First-principles data

We ran r2SCAN on a Ga atom (with a share of the trapped electrons; neighbours O at 1.96, 2.05 and 2.11 Å; nearest metal Zn at 2.54 Å; 3.35 Å from the defect) at an O vacancy (charge 0; the missing O was bonded to 2 Ga and 1 Zn; nearest metals Ga at 1.1 Å, Zn at 2.1 Å, Ga at 2.8 Å, Ga at 3.0 Å and Ga at 3.2 Å) in InGaZnO$_{4}$ with an amorphous structure (remark: such values missed their lab check; a learned potential made the glass) and found that its ⁷¹Ga quadrupolar coupling constant C_Q is -31.0 MHz and its quadrupolar asymmetry parameter η$_{Q}$ is 0.53.